DFT results

Task: estimate the optB88-vdW//rev-vdW-DF2 result for Al(CH3)3* + MoO2Cl2* → Al(CH3)3Cl* + MoO2Cl* on Mo(111) (remark: the same calculation in rev-vdW-DF2 missed its lab check; only an estimate, as no saddle converged).
Answer: activation energy E_a (reference: reactants adsorbed separately) 1.97 eV